Computed values

Q: What does transition-state theory on rev-vdW-DF2//r2SCAN+rVV10 give for the reaction imidazole → N2C3H3* + H* (by N-H scission, opening one of the surface's Si-N bonds) on a-Si₃N₄ surface bearing 4.3 NH₂ groups and 4.3 NH groups per nm² (1.16 nm² periodic slab, gas held at 10 Pa) (remark: this method missed its lab check on sticking probabilities; its edge-sharing tetrahedra may be unusually reactive; one patch of a glass that a learned potential made; the product can fall back, so it assumes a further step that takes 1 s; the slab has a lower form)?
A: The log10 of the net rate per site in s⁻¹ at 150 °C, ignoring competing reactions is -6.2, the log10 of the net rate per site in s⁻¹ at 250 °C, ignoring competing reactions is -7.5, the log10 of the net rate per site in s⁻¹ at 350 °C, ignoring competing reactions is -8.3 and the log10 of the net rate per site in s⁻¹ at 450 °C, ignoring competing reactions is -8.9.

Q: What does optB88-vdW//r2SCAN+rVV10 give for MoO2Br2 adsorbed on a full inhibitor layer of bis(dimethylamino)dimethylsilane (bound by SiMe2(NMe2)2 + H* → SiC4H12N* + C2H7N; 1.8 per nm²), less one molecule per cell, on a-Al₂O₃ slab with 7.2 surface OH per nm² (simulation cell cross-section 1.11 nm²) (remark: not checked against measurements; includes a rearrangement of the surface; one patch of a glass that a learned potential made; the slab has a lower form)?
A: The molecular ΔE_ads (negative for binding) is -1.48 eV.

Task: estimate the HSE06-D3//r2SCAN+rVV10 result for the SF₆/Si(100) adsorption system, bare p(2×2) substrate with buckled dimers (associative (non-dissociative) adsorption at 0.85 nm⁻²) (remark: the same calculation in r2SCAN+rVV10 missed its lab check; at best metastable, as a reacted form is lower in r2SCAN+rVV10).
Answer: E_ads (negative for stable adsorption) -0.27 eV

Task: estimate the DFT (r2SCAN) result for an extra Rh atom in hydrogenated amorphous silicon carbide (SiC:H) with 42% H (charge +3, mean over cells' lowest sites) (remark: this method missed its lab check; the glass is a bond-switching model; charge or spin leaves the guest in some cells).
Answer: distance between Rh and the closest atom 1.96 Å

Q: What does ωB97X-D3(BJ) give for gaseous ZrCpBr (name: bromo(cyclopentadienyl)zirconium)?
A: The zero-point energy is 2.299 eV.

Q: What does r2SCAN+rVV10 give for wz-GaN with a cation-site La concentration of 4.17% (zero stress, single Ga₄₆La₂N₄₈ SQS, homogeneous polarization switching via the nonpolar h-BN-like phase) (remark: this method missed its lab check; real films switch at far lower fields)?
A: The forward intrinsic coercive field (maximum-slope estimate from the switching path) is 38.9 MV/cm and the backward-switching intrinsic E_c, from the steepest gradient of the energy–polarization path is 38.8 MV/cm.

Q: What does scalar-relativistic LDA give for an isolated neutral Rh–Tl atom pair (lowest-energy state found, classical scattering from the repulsive branch, as a function of c.m. collision energy) (remark: not checked against measurements)?
A: The diffusion cross-section Q⁽¹⁾ at E = 100 eV is 5.54 Å², the diffusion cross-section Q⁽¹⁾ at E = 300 eV is 3.65 Å², the diffusion cross-section Q⁽¹⁾ at E = 1000 eV is 2.11 Å² and the diffusion cross-section Q⁽¹⁾ at E = 3000 eV is 1.19 Å².

Task: estimate the r2SCAN+rVV10//rev-vdW-DF2 result for the reaction Co(CO)4(g) + 2 SiH3N(CH3)2(g) → CoSi2(s) + 2 CH3NCH2(g) + 4 CO(g) + 4 H2(g) (remark: this method missed its lab check, putting depositions too far uphill).
Answer: E_elec(products) − E_elec(reactants) 4.10 eV, ΔG at 200 °C with each gas at 1 bar -0.69 eV, ΔG at 300 °C with each gas at 1 bar -1.55 eV and ΔG at 400 °C with each gas at 1 bar -2.41 eV

Q: What does r2SCAN with spin–orbit coupling give for AlCu₃ (Pmmn) (a < b setting) (remark: not checked against measurements)?
A: The ballistic conductance per unit area across the (001) plane is 0.931 ×10¹⁵ S/m², the ballistic conductance per unit area across the (100) plane is 1.05 ×10¹⁵ S/m², the ballistic conductance per unit area across the (010) plane is 0.938 ×10¹⁵ S/m², the ballistic conductance per unit area across the (110) plane is 0.997 ×10¹⁵ S/m², the ballistic conductance per unit area across the (101) plane is 1.01 ×10¹⁵ S/m² and the ballistic conductance per unit area across the (011) plane is 0.956 ×10¹⁵ S/m².

Task: estimate the binary-encounter-Bethe (BEB) theory on Hartree-Fock orbitals with an ωB97M-V threshold result for gaseous Si(NMe2)3(OH) (name: tris(dimethylamino)(hydroxy)silane) (remark: not checked against measurements).
Answer: 70 eV total electron ionisation (EI) cross-section 27.1 Å², 100 eV total electron ionisation (EI) cross-section 26.7 Å², 200 eV total electron ionisation (EI) cross-section 21.5 Å², 500 eV total electron ionisation (EI) cross-section 12.7 Å² and 1000 eV total electron ionisation (EI) cross-section 7.73 Å²

Q: What does ωB97M-V//PBE0-D3(BJ) give for the gas-phase reaction [Ge(OMe)2]2 → 2 Ge(OMe)2 (remark: not checked against measurements)?
A: The heat of dissociation at 298 K is 108.9 kJ/mol, the ΔG (298 K, 1 bar) is 51 kJ/mol, the ΔG (500 K, 1 bar) is 10 kJ/mol and the ΔG (700 K, 1 bar) is -30 kJ/mol.

Q: What does r2SCAN with HSE06 band edges give for a boron interstitial defect in cubic Y₂O₃ (under the most favourable growth conditions for the dopant, Δμ_B = -0.16 eV relative to the elemental phase) (remark: a lower state may be missing; not checked against measurements)?
A: The defect formation energy at the valence band maximum (q = +3) is -8.47 eV, the defect formation energy at the valence band maximum (q = +1) is -0.75 eV, the defect formation energy at the valence band maximum (q = 0) is 3.76 eV and the defect formation energy at the valence band maximum (q = -1) is 8.68 eV.